Simulation summary

When the reaction SiH2(g) → SiH2* (addition to dangling bonds; one Si atom bonds to the bare site) at a bare Si atom on otherwise H-covered 4H-SiC(11-20) (a neighbouring C bears H, 1.07 nm² cell) is calculated with r2SCAN+rVV10, the length of the new Si-Si bond in the product is 2.35 Å.
When the reaction SiH3Cl(g) → SiH2Cl* + H* (dissociative adsorption) at neighbouring atoms of two dimers in one row (bare Si and bare Si) on bare silicon (001) wafer surface, 2×1 reconstructed (surface cell area 2.36 nm²) is calculated with r2SCAN+rVV10 (remark: the path was followed in a higher electronic state), the length of the new Si-Si bond in the product is 2.33 Å and the length of the new H-Si bond in the product is 1.49 Å.